Compound	System	Theory	Remark	Log10 of the backward rate constant in s⁻¹ (300 °C, per site at unit coverages)
Si2H6* + F* → SiH3SiH2* + HF* over Ru(0001) at an F precoverage of 11.8 per nm²	cell cross-section 1.02 nm^2	harmonic transition-state theory on rev-vdW-DF2	this method missed its lab check on clean surfaces' barriers; an adsorbed state may be short-lived; only an estimate, as no saddle converged	-4.6
reaction Ni(tmeda)(CH3)Cl* + H* → Ni(tmeda)Cl* + CH4* on Al-terminated NiAl(100)	tmeda: tetramethylethylenediamine	harmonic transition-state theory on r2SCAN+rVV10//rev-vdW-DF2	the same calculation in rev-vdW-DF2 missed its lab check on barriers	-4.7
the reaction SiCl4* → SiCl3* + Cl* on Ni-terminated δ-Ni2Si(100) (axes b < a < c) precovered with 13.4 Si per nm²	1.05 nm² cell	harmonic transition-state theory on rev-vdW-DF2	this method missed its lab check on clean surfaces' barriers; the surface itself rearranges; the saddle is mainly another motion than the bond's breaking	-5.4
*Si3H8 + *F → *SiH3SiH2SiH2 + *HF on MoSi2(10-11) (hexagonal, Si-terminated)	-	harmonic transition-state theory on optB88-vdW//rev-vdW-DF2	the same calculation in rev-vdW-DF2 missed its lab check on barriers; a bond is so stretched that an adsorbate may be little more than its pieces; the surface itself rearranges	3.1